Calculated properties

formula & theory & shortest C–Co bond length between adsorbate and surface [Å] & shortest N–Co bond length between adsorbate and surface [Å] & largest C-H bond length inside the adsorbate [Å] & C-C bond length of the adsorbed species [Å] & largest C-N bond length inside the adsorbate [Å] & d(N–H) in the adsorbate [Å] \\
\hline
CH2CNHCH2 adsorbed on Co(0001) & rev-vdW-DF2 & 1.92 & 2.03 & 1.13 & 1.43 & 1.45 & 1.03 \\